Simulation summary

## orthorhombic Ir3B2 (Imma, No. 74), -1.5% uniaxial strain along [001]
r2SCAN results
density of states N(E) averaged over approximately E_F ± 0.2 eV: 0.339 states/eV per atom
E_strained − E_unstrained: 3.958 meV/atom
applied uniaxial stress (σ > 0 for tension): -6.966 GPa